First-principles data

Compound & Theory & Remark & Result \\
\hline
insertion Ti(CH$_{3}$)Cl$_{3}$(g) + SiF$_{2}$(g) → Ti(SiClF$_{2}$)(CH$_{3}$)Cl$_{2}$(g) & PBE0-D3(BJ)//ωB97X-D3(BJ) & the same calculation in ωB97M-V missed its lab check on activation energies & enthalpic barrier at 298 K from infinitely separated reactants along the singlet reaction path -15.1 kJ/mol \\
the gas-phase ligand exchange Nb(CH3)3Cl2 + Zn(C2H5)2 → Nb(C2H5)(CH3)2Cl2 + Zn(C2H5)(CH3) & ωB97M-V//ωB97X-D3(BJ) & not checked against measurements; a lower saddle may exist & enthalpic barrier at 298 K from infinitely separated reactants along the singlet reaction path 16.2 kJ/mol \\
abstraction reaction Sn(CH$_{3}$)$_{4}$ + H → Sn(CH$_{2}$)(CH$_{3}$)$_{3}$ + H$_{2}$ in the gas phase & PBE0-D3(BJ)//ωB97X-D3(BJ) & the same calculation in ωB97M-V missed its lab check on activation energies & Δ‡H at 298 K (doublet PES, referenced to separated reactants) 26.8 kJ/mol \\
gas-phase abstraction Ni(EtCp)2 + CH3 → Ni(cyclo[C(CH2CH2)CHCHCHCH])(EtCp) + CH4 & r²SCAN-D4//ωB97X-D3(BJ) & the same calculation in ωB97M-V missed its lab check on activation energies; spin-contaminated & Δ‡H at 298 K (doublet PES, referenced to separated reactants) 38.9 kJ/mol \\